First-principles data

crystal & symmetry & case & theory & net atomic charge of Li from Bader analysis, lowest-energy state [e] & local magnetic moment on Li in the most stable configuration [μB] & ground-state relaxation volume [Å³] & nearest lithium-tantalum separation in the lowest-energy state [Å] \\
\hline
cubic tantalum & Im-3m & Li diffusing by the vacancy mechanism, substituting for Ta, as a complex with a vacant Ta site & r2SCAN & 0.82 & 0 & -11.3 & 2.82 \\